Relaxed structures from a DFT study of an O vacancy near the interface of nitrided SiO2 on the polar faces of 4H-SiC

They can include metastable forms and reference structures, such as a clean host or a free molecule. Learned potentials proposed many of the starting structures, and made any amorphous part.

A reaction's end (C83H5N13O61Si122), relaxed in HSE06:
284
Lattice="11.0972 0 0 -0.4268 11.089 0 -0.4669 -0.38 26.8402" pbc="T T T"
C 8 0.694 0.551
C 6.256 6.5 0.552
C 2.033 2.058 0.733
C 3.268 7.293 0.713
C 0.221 7.947 0.709
C 10.138 2.947 0.787
N 5.004 1.371 0.937
C 1.199 5.056 0.869
N 8.356 8.78 0.862
N 5.402 9.557 0.883
N 10.541 10.966 0.901
N 7.092 3.604 0.951
N 4.17 4.272 0.996
N 9.23 5.816 0.978
N 2.445 10.243 0.96
Si 9.736 1.135 1.31
Si 6.682 1.897 1.346
Si 7.986 7.053 1.284
Si 5.017 7.835 1.271
Si 10.035 9.281 1.289
Si 7.098 10.004 1.256
Si 1.574 0.32 1.367
Si 3.755 2.581 1.386
Si 0.764 3.329 1.435
Si 8.774 4.129 1.42
Si 5.828 4.789 1.371
Si 2.928 5.512 1.436
Si 1.986 8.551 1.371
Si 4.136 10.75 1.376
Si -0.178 6.247 1.469
C 9.681 1.136 3.211
C 6.707 1.857 3.235
C 7.942 7.048 3.201
C 4.979 7.773 3.188
C 10.111 9.236 3.2
C 7.123 10.029 3.18
C 1.57 0.376 3.255
C 3.706 2.587 3.271
C 0.739 3.332 3.298
C 8.823 4.086 3.286
C 5.847 4.839 3.256
C 2.867 5.563 3.299
C -0.138 6.282 3.315
C 1.983 8.498 3.252
C 4.135 10.732 3.258
Si 6.686 8.292 3.837
Si 8.829 10.486 3.838
Si 6.27 0.141 3.874
Si 3.28 0.866 3.897
Si 0.294 1.603 3.887
Si 8.402 2.353 3.882
Si 5.423 3.097 3.879
Si 2.446 3.828 3.916
Si 10.536 4.557 3.918
Si 7.542 5.332 3.89
Si 4.575 6.064 3.891
Si 1.575 6.785 3.91
Si 9.657 7.532 3.869
Si 3.703 9.004 3.867
Si 0.707 9.736 3.876
C 8.827 10.481 5.744
C 6.268 0.139 5.774
C 3.282 0.871 5.788
C 0.293 1.607 5.776
C 8.405 2.351 5.774
C 5.427 3.099 5.772
C 2.439 3.834 5.796
C 10.539 4.567 5.795
C 7.547 5.327 5.778
C 4.572 6.062 5.78
C 1.575 6.789 5.796
C 9.668 7.535 5.766
C 6.687 8.281 5.751
C 3.704 9.003 5.772
C 0.715 9.735 5.771
Si 1.572 0.369 6.394
Si 9.681 1.109 6.384
Si 6.699 1.862 6.404
Si 3.723 2.601 6.402
Si 0.727 3.335 6.402
Si 8.822 4.086 6.391
Si 5.845 4.826 6.407
Si 2.868 5.563 6.407
Si -0.144 6.305 6.395
Si 7.966 7.049 6.401
Si 4.988 7.783 6.406
Si 1.998 8.512 6.416
Si 10.104 9.255 6.396
Si 7.12 9.997 6.392
Si 4.134 10.728 6.407
C 1.577 0.365 8.274
C 9.681 1.105 8.264
C 6.697 1.865 8.295
C 3.728 2.606 8.282
C 0.729 3.339 8.284
C 8.817 4.092 8.266
C 5.841 4.824 8.298
C 2.872 5.565 8.286
C -0.144 6.312 8.274
C 7.972 7.046 8.297
C 4.986 7.778 8.3
C 1.998 8.513 8.315
C 10.109 9.259 8.293
C 7.118 9.995 8.289
C 4.132 10.728 8.305
Si -0.124 -0.105 8.924
Si 7.977 0.63 8.921
Si 4.99 1.368 8.931
Si 2.029 2.08 8.878
Si 10.084 2.84 8.853
Si 7.122 3.595 8.925
Si 4.138 4.33 8.94
Si 1.156 5.1 8.879
Si 9.259 5.807 8.92
Si 6.265 6.548 8.934
Si 3.281 7.281 8.949
Si 0.283 8.023 8.941
Si 8.403 8.773 8.927
Si 5.413 9.496 8.938
Si 2.423 10.236 8.949
C 2.041 2.07 10.739
C 10.078 2.839 10.702
C 1.16 5.113 10.742
C -0.115 -0.095 10.83
C 7.98 0.637 10.819
C 4.986 1.369 10.827
C 7.131 3.601 10.82
C 9.266 5.805 10.823
C 6.269 6.548 10.831
C 8.407 8.783 10.823
C 5.406 9.487 10.84
C 4.141 4.332 10.852
C 3.273 7.273 10.857
C 0.272 8.021 10.852
C 2.417 10.23 10.862
Si 0.727 3.338 11.132
Si 9.702 1.147 11.423
Si 6.693 1.877 11.433
Si 8.859 4.067 11.426
Si 7.984 7.052 11.427
Si 7.111 10.004 11.445
Si 1.585 0.398 11.497
Si 3.699 2.603 11.458
Si 5.86 4.825 11.474
Si 2.839 5.544 11.489
Si -0.127 6.28 11.482
Si 4.979 7.754 11.488
Si 1.977 8.496 11.483
Si 10.111 9.284 11.467
Si 4.133 10.729 11.459
C 0.731 3.333 12.856
C 9.722 1.176 13.321
C 6.677 1.891 13.305
C 8.899 4.054 13.343
C 7.995 7.065 13.292
C 7.102 10.017 13.332
C 3.683 2.617 13.37
C 5.903 4.837 13.391
C 2.821 5.506 13.436
C -0.134 6.255 13.44
C 4.963 7.725 13.412
C 1.96 8.485 13.372
C 10.106 9.317 13.377
C 4.13 10.716 13.353
C 1.588 0.422 13.489
Si 6.248 0.17 13.946
Si 0.352 1.844 13.88
Si 8.403 2.362 13.912
Si 2.204 3.738 13.878
Si -0.378 4.384 13.885
Si 7.665 5.338 13.917
Si 3.676 8.985 13.928
Si 8.796 10.56 13.932
Si 3.332 0.896 14.011
Si 5.417 3.135 13.991
Si 9.672 7.589 13.954
Si 6.695 8.27 13.96
Si 4.553 5.966 14.062
Si 1.559 6.733 14.095
Si 0.711 9.747 14.063
C 0.724 3.3 15.17
H 6.712 8.267 15.44
O 7.974 5.461 15.528
O 3.646 0.985 15.637
O 8.39 2.198 15.551
O 3.476 8.942 15.551
O 8.546 10.746 15.566
N 6.297 0.429 15.692
O 4.577 5.689 15.708
N 9.505 7.783 15.669
N 5.372 3.119 15.755
N 0.728 9.433 15.809
N 1.624 6.8 15.882
Si 7.923 0.765 16.181
Si 5.058 1.488 16.308
H 0.705 3.272 16.257
Si 2.119 8.445 16.288
Si 9.009 6.319 16.427
Si 5.041 4.51 16.749
O 10.379 5.448 16.7
Si -0.625 8.789 16.698
Si 0.604 6.276 17.215
O 6.175 5.156 17.728
O 0.01 7.702 17.735
O 7.935 0.875 17.76
O 8.276 6.741 17.773
O 2.558 8.449 17.82
O 9.786 9.725 17.829
O 4.928 1.561 17.932
O 3.956 3.964 17.872
Si 6.933 6.324 18.549
O 1.101 5.681 18.67
O 6.007 7.65 18.67
O 0.327 0.667 18.834
Si 4.029 2.627 18.801
O 2.554 2.005 18.991
Si 10.042 10.498 19.222
Si 7.645 0.386 19.259
O 6.07 10.324 19.297
Si 2.483 8.863 19.362
O 2.115 10.435 19.407
Si 1.761 0.754 19.586
Si 5.569 8.819 19.7
O 9.034 -0.209 19.791
O 3.98 8.758 19.943
O 7.5 5.814 19.971
O 7.411 1.728 20.127
Si 0.708 6.389 20.119
O 1.444 7.859 20.113
O 4.601 2.863 20.296
O 10.174 6.222 20.367
O -0.349 9.839 20.565
O 8.976 3.853 20.898
Si 8.799 5.483 20.884
O 6.255 8.418 21.094
O 1.45 0.883 21.183
Si 7.945 2.674 21.34
O 1.35 5.696 21.448
Si 5.163 2.711 21.809
Si 0.248 10.691 21.836
O 6.613 3.431 21.888
O 5.461 1.165 22.203
O 7.688 10.276 22.2
O 8.382 5.938 22.384
O 8.611 1.743 22.488
Si 6.587 9.141 22.477
O 10.565 0.059 22.778
O 1.298 9.93 22.813
O 4.168 3.311 22.918
Si 9 0.256 23.009
Si 1.486 5.844 23.05
O 5.281 9.824 23.124
Si 5.312 0.242 23.518
O 2.566 6.974 23.482
O 7.122 8.03 23.468
O 2.015 4.469 23.673
Si 7.729 6.58 23.706
O 0.079 6.174 23.767
O 3.756 0.264 23.863
Si 3.355 3.783 24.231
Si 2.081 10.394 24.163
H 6.38 3.403 24.469
O 6.615 5.682 24.465
O 8.684 -0.059 24.581
O 6.211 0.733 24.788
O 8.871 6.828 24.79
Si 3.108 7.58 24.875
O 2.65 9.111 24.94
H 5.978 3.035 24.964
O 4.708 7.38 25.035
O 1.558 0.193 25.116
O 2.76 2.581 25.149
O 4.275 4.788 25.124
Si 10.254 6.108 25.091
O 0.046 2.274 25.217
O 8.37 2.293 25.324
O 9.934 4.526 25.405
Si 7.671 0.806 25.515
Si 5.378 5.951 25.475
Si 1.497 1.706 25.696
Si 9.782 2.947 25.805
O 2.505 6.765 26.15
O -0.17 7.134 26.174
H 0.781 4.675 26.62

A reaction's end (C83H5N13O61Si122), relaxed in HSE06:
284
Lattice="11.0972 0 0 -0.4268 11.089 0 -0.4669 -0.38 26.8402" pbc="T T T"
C 7.979 0.708 0.568
C 2.03 2.06 0.719
C 3.29 7.291 0.742
C 0.174 7.945 0.686
C 10.124 2.939 0.825
C 1.206 5.067 0.892
C 6.313 6.606 0.893
N 8.363 8.801 0.923
N 5.394 9.574 0.918
N 10.538 10.975 0.928
N 5.002 1.388 0.95
N 7.087 3.632 0.989
N 4.19 4.305 0.985
N 9.227 5.835 1.029
N 2.444 10.252 0.966
Si 9.723 1.137 1.337
Si 1.981 8.552 1.343
Si 10.035 9.295 1.325
Si 7.092 10.018 1.292
Si 1.573 0.328 1.386
Si 6.674 1.92 1.371
Si 3.757 2.604 1.379
Si 0.762 3.335 1.44
Si 5.84 4.823 1.437
Si 8.029 7.097 1.448
Si 5.013 7.875 1.383
Si 4.131 10.768 1.397
Si 8.768 4.145 1.453
Si 2.937 5.525 1.46
Si -0.176 6.255 1.486
C 9.675 1.141 3.235
C 1.978 8.507 3.244
C 10.117 9.249 3.233
C 7.12 10.042 3.214
C 1.572 0.389 3.27
C 6.703 1.872 3.259
C 3.705 2.607 3.272
C 0.741 3.341 3.307
C 8.824 4.098 3.318
C 5.848 4.85 3.311
C 2.874 5.573 3.322
C -0.129 6.298 3.336
C 7.979 7.074 3.317
C 4.967 7.805 3.271
C 4.13 10.749 3.278
Si 6.267 0.155 3.898
Si 3.279 0.886 3.909
Si 0.292 1.614 3.9
Si 8.4 2.364 3.905
Si 5.42 3.11 3.907
Si 2.446 3.839 3.93
Si 10.541 4.569 3.935
Si 7.55 5.342 3.939
Si 4.574 6.078 3.932
Si 1.581 6.797 3.925
Si 9.685 7.55 3.931
Si 6.689 8.312 3.895
Si 3.689 9.026 3.901
Si 0.713 9.748 3.89
Si 8.83 10.496 3.867
C 6.268 0.149 5.796
C 3.283 0.886 5.8
C 0.293 1.616 5.789
C 8.406 2.36 5.795
C 5.426 3.106 5.796
C 2.441 3.843 5.81
C 10.543 4.578 5.812
C 7.551 5.334 5.816
C 4.574 6.072 5.813
C 1.581 6.801 5.812
C 9.684 7.547 5.812
C 6.689 8.294 5.795
C 3.697 9.019 5.799
C 0.72 9.746 5.785
C 8.83 10.488 5.769
Si 1.575 0.38 6.405
Si 9.683 1.119 6.401
Si 6.7 1.871 6.423
Si 3.722 2.611 6.418
Si 0.73 3.343 6.416
Si 8.827 4.093 6.413
Si 5.846 4.833 6.431
Si 2.869 5.572 6.424
Si -0.133 6.312 6.42
Si 7.974 7.059 6.43
Si 4.986 7.795 6.43
Si 1.997 8.523 6.436
Si 10.112 9.268 6.422
Si 7.122 10.01 6.419
Si 4.133 10.742 6.425
C 1.579 0.372 8.283
C 9.685 1.112 8.278
C 6.702 1.871 8.311
C 3.73 2.612 8.294
C 0.731 3.344 8.295
C 8.823 4.097 8.284
C 5.844 4.829 8.317
C 2.873 5.57 8.3
C -0.138 6.316 8.294
C 7.977 7.052 8.32
C 4.987 7.786 8.318
C 1.999 8.519 8.33
C 10.114 9.269 8.313
C 7.122 10.004 8.309
C 4.135 10.737 8.318
Si -0.121 -0.097 8.937
Si 7.982 0.638 8.937
Si 4.993 1.375 8.941
Si 2.031 2.086 8.887
Si 10.088 2.845 8.867
Si 7.127 3.601 8.938
Si 1.159 5.104 8.892
Si 9.264 5.812 8.937
Si 6.268 6.554 8.948
Si 8.408 8.78 8.943
Si 5.416 9.503 8.95
Si 4.14 4.335 8.95
Si 3.283 7.287 8.96
Si 0.286 8.029 8.956
Si 2.424 10.244 8.957
C 2.043 2.073 10.745
C 10.081 2.841 10.714
C -0.113 -0.091 10.84
C 7.986 0.64 10.831
C 4.99 1.373 10.832
C 7.136 3.604 10.83
C 1.162 5.114 10.751
C 9.269 5.806 10.836
C 6.273 6.55 10.841
C 8.412 8.785 10.834
C 5.412 9.489 10.846
C 4.145 4.335 10.855
C 3.277 7.276 10.863
C 0.275 8.023 10.861
C 2.419 10.236 10.864
Si 0.729 3.34 11.14
Si 9.706 1.149 11.436
Si 6.698 1.879 11.437
Si 8.863 4.068 11.438
Si 7.989 7.053 11.436
Si 1.586 0.401 11.499
Si 3.702 2.607 11.457
Si 5.863 4.827 11.478
Si 2.842 5.545 11.487
Si -0.124 6.281 11.488
Si 4.984 7.756 11.492
Si 1.982 8.501 11.482
Si 10.115 9.287 11.476
Si 7.117 10.005 11.451
Si 4.138 10.732 11.455
C 0.731 3.332 12.863
C 9.725 1.175 13.334
C 6.683 1.888 13.304
C 7.999 7.063 13.299
C 7.11 10.012 13.334
C 4.136 10.715 13.34
C 3.685 2.617 13.362
C 8.902 4.052 13.355
C 5.906 4.834 13.391
C 2.823 5.504 13.42
C -0.129 6.255 13.439
C 4.968 7.722 13.412
C 1.967 8.489 13.364
C 10.111 9.317 13.384
C 1.588 0.421 13.482
Si 6.256 0.162 13.932
Si 0.357 1.844 13.886
Si 8.404 2.36 13.924
Si 2.209 3.739 13.876
Si -0.374 4.385 13.892
Si 7.666 5.335 13.92
Si 3.684 8.986 13.918
Si 8.802 10.558 13.943
Si 3.331 0.891 13.984
Si 5.42 3.128 13.981
Si 9.679 7.587 13.954
Si 6.699 8.267 13.964
Si 4.548 5.96 14.05
Si 1.568 6.737 14.07
Si 0.719 9.747 14.061
C 0.735 3.302 15.176
H 6.713 8.265 15.444
O 7.967 5.458 15.53
O 3.492 8.947 15.539
O 3.632 0.965 15.604
O 8.383 2.188 15.563
O 8.548 10.74 15.577
N 6.301 0.405 15.672
N 5.372 3.094 15.74
O 4.537 5.659 15.688
N 9.514 7.783 15.667
N 1.642 6.801 15.844
N 0.746 9.43 15.805
Si 7.916 0.752 16.187
Si 5.05 1.452 16.261
H 0.721 3.274 16.263
Si 2.14 8.441 16.276
Si 8.998 6.326 16.425
Si 5.007 4.481 16.723
O 10.369 5.45 16.691
Si -0.601 8.776 16.691
Si 0.628 6.256 17.156
O 6.114 5.173 17.695
O 8.216 6.773 17.736
O 0.05 7.679 17.708
O 7.905 0.859 17.768
O 3.927 3.899 17.828
O 2.607 8.434 17.8
O 9.814 9.697 17.829
O 4.878 1.467 17.868
Si 6.874 6.339 18.509
O 1.207 5.655 18.569
Si 3.996 2.541 18.721
O 5.961 7.66 18.711
O 0.271 0.661 18.881
O 2.51 1.976 18.985
Si 10.022 10.456 19.235
Si 7.624 0.355 19.267
Si 2.475 8.849 19.337
O 6.021 10.325 19.31
O 2.068 10.411 19.365
Si 1.724 0.726 19.596
Si 5.536 8.829 19.748
O 8.564 10.783 19.767
O 7.447 5.782 19.905
O 10.163 6.131 19.994
Si 0.695 6.366 19.978
O 3.946 8.764 19.989
O 1.43 7.831 20.053
O 7.431 1.688 20.154
O 4.698 2.693 20.153
O -0.376 9.8 20.583
Si 8.834 5.487 20.681
O 8.877 3.866 20.872
O 1.45 0.823 21.203
O 6.229 8.469 21.156
Si 7.892 2.672 21.363
O 1.158 5.701 21.382
Si 5.097 2.456 21.69
O 6.485 3.267 21.941
Si 0.222 10.645 21.857
O 5.447 0.935 22.146
O 8.717 6.184 22.122
O 7.603 10.459 22.16
O 8.668 1.842 22.521
Si 6.667 9.204 22.508
O 3.811 2.856 22.568
O 10.538 0.038 22.791
O 1.257 9.859 22.832
Si 8.986 0.334 23.021
Si 1.264 5.724 22.988
O 6.368 5.811 23.236
Si 7.779 6.605 23.34
O 5.39 9.733 23.34
O 1.7 4.228 23.39
O 7.507 8.182 23.391
O 2.402 6.751 23.501
Si 5.308 0.155 23.56
Si 3.056 3.496 23.831
O -0.09 6.111 23.774
O 3.75 0.127 23.898
Si 2.07 10.258 24.186
O 4.133 4.556 24.379
Si 5.345 5.599 24.469
O 8.627 0.007 24.583
O 8.553 6.345 24.727
O 4.682 7.074 24.749
O 6.147 0.846 24.782
Si 3.086 7.384 24.815
O 2.667 8.934 24.881
O 2.585 2.465 24.982
Si 10.08 6.004 25.099
O 1.551 0.038 25.171
O -0.081 2.064 25.237
O 8.265 2.353 25.373
Si 7.601 0.851 25.529
O 10.016 4.424 25.489
H 6.199 5.062 25.518
Si 1.413 1.579 25.68
Si 9.738 2.871 25.845
O -0.399 7.134 26.13
O 2.579 6.664 26.18
H 0.789 4.697 26.644
H 5.895 6.271 26.653
